Computed values

formula & space group & case & functional & remark & formation energy [eV] \\
\hline
Ga$_6$PtHf & R$\bar{3}$m & neutral interstitial Hf, 32-atom cell, chemical potentials of the pure elements & r2SCAN-L & doubtful: it includes the strain energy of another functional's geometry & -0.08 \\